Formula & Space group & Case & Functional & Remark & Change in total cell magnetization due to one vacancy [μ_B] \\
\hline
ternary skutterudite Ge3Ir2S3 & R-3 & neutral S vacancy & r²SCAN & - & 0.00 \\
WRu3Si2 & P4/mmm & neutral W vacancy & r²SCAN & - & 0.00 \\
TlAgTe & I4/m & neutral silver vacancy & r2SCAN+rVV10 & - & 0.00 \\
Tl6PbI8 & R-3 & neutral iodine vacancy & r2SCAN+rVV10 & - & 1 \\
CdPtRh2O6 & Cmmm & neutral cadmium vacancy & r²SCAN & - & -3.37 \\
CuGa5Se8 & C2 & neutral Ga vacancy & r2SCAN+rVV10 & - & 0.00 \\
KPd2Se3 & P-3m1 & neutral Se vacancy & r²SCAN & - & 0.00 \\
HoOs2 & P63/mmc & neutral osmium vacancy & r²SCAN & 4f moments left out & 0.00 \\
Lu2O3 & Ia-3 & neutral O vacancy & r²SCAN & - & 0.00 \\
MgZn3Se4 & I-42m & neutral selenium vacancy & r2SCANh & - & 0.00 \\
Zr2TiN2 & C2/m & neutral nitrogen vacancy & r²SCAN & - & 0.00 \\
K2SnSe3 & P-1 & neutral tin vacancy & r2SCAN+rVV10 & - & 0.00 \\
Bi2In2Te5 & P-3m1 & neutral Te vacancy & r2SCAN+rVV10 & - & 0.00 \\
Tb2PtCu & Pmc21 & neutral Cu vacancy & r²SCAN & 4f moments left out & 0.00 \\
MgZr6N & P-1 & neutral nitrogen vacancy & r²SCAN & - & 0.00 \\
Cd4ZnTe5 & R3m & neutral cadmium vacancy & r2SCAN+rVV10 & - & 0.00 \\
chalcopyrite copper indium ditelluride & - & neutral tellurium vacancy & r2SCAN+rVV10 & - & 0.00 \\
Mn2Fe3Ga3 & Cm & neutral Mn vacancy & r²SCAN & - & 3.62 \\
Ti5Si & R32 & neutral titanium vacancy & r²SCAN & - & 3.17 \\
zinc telluride (ZnTe) & F-43m & neutral zinc vacancy & r²SCAN & - & 0.00 \\
La2Rh3Si5 & Ibam & neutral lanthanum vacancy & r²SCAN & - & 0.00 \\
DyCu3S3 & R-3 & neutral Cu vacancy & r²SCAN & 4f moments left out & 0.00 \\
In6WO12 & R-3 & neutral oxygen vacancy & r²SCAN & - & 0.00 \\
hafnium triselenide (HfSe3) & P21/m & neutral selenium vacancy & HSE06+D3 & - & 0.00 \\
Al2WO6 & P-31m & neutral Al vacancy & r2SCAN+U & unsure & 0.00 \\
V2AlN & P63/mmc & neutral aluminum vacancy & r²SCAN & - & 0.02 \\
wurtzite magnesium telluride & - & neutral magnesium vacancy & r2SCAN+rVV10 & - & 0.00 \\
Sc2CoIn & P4/mmm & neutral Sc vacancy & r²SCAN & - & 0.19 \\
HfZrO & P21/c & neutral oxygen vacancy & r²SCAN & - & 0.00 \\
CaPd2As2 & I4/mmm & neutral calcium vacancy & r²SCAN & - & 0.00 \\
Cu2ZnSiSeS3 & Pc & neutral copper vacancy & r²SCAN & - & 0.00 \\
IrSbTe & P213 & neutral tellurium vacancy & r2SCAN+rVV10 & - & 0.00 \\